Calculated properties

crystal; case; method; remark; ⁷¹Ga NMR quadrupolar coupling parameter C_Q [MHz]
amorphous InGaZnO4 of low density (5.24 g/cm³); Ga atom (bonded to 4 O at 1.82 to 1.95 Å), defect-free, quenched sample 3; LAK on r2SCAN geometries; "such values missed their lab check; a learned potential made the glass; the sign means little, as η is near 1"; -18.4